Simulation summary

formula & symmetry & system & functional & result \\
\hline
Nb3Te & Pm-3n & Re substituting for Nb, 1 in 24 & optB86b-vdW & density of states within about 0.4 eV of the Fermi energy 0.565 states/eV per atom \\
tetragonal YNi$_{12}$ & I4/mmm, no. 139 & neutral hydrogen in an interstitial position (H$_{\mathrm{i}}$), 26-atom cell & PBEsol & density of states within about 0.4 eV of the Fermi energy 1.511 states/eV per atom; spin polarisation near the Fermi level -45.28 %; total spin magnetic moment of the cell 9.917 μ_B; largest atomic spin magnetic moment 0.490 μ_B \\
tetragonal Y$_{5}$RuIn$_{4}$ & P4/mmm, no. 123 & neutral yttrium vacancy (V$_{\mathrm{Y}}$) (site 2 of 3), 40-atom cell & PBEsol & density of states within about 0.4 eV of the Fermi energy 0.623 states/eV per atom \\
SrMgAgAl2 & Imm2 & neutral Sr vacancy, 25-atom cell & rev-vdW-DF2 & density of states within about 0.4 eV of the Fermi energy 0.493 states/eV per atom \\